Calculations on the (010) surface plane of monoclinic Zn2Fr2Te3 [C2/m] (4.5 Å film) with DFT-PBEsol (remark: doubtful: the cells may differ in a second way, such as a distortion that only some of them made, so their differences needn't come from the stated change) yield a theoretical E_g (direct) of 2.078 eV.
With DFT-PBEsol, we obtain for the (110) surface of MgTiZn2 [Fm-3m] (4.5 Å film) a surface formation energy of 1.2 J/m^2.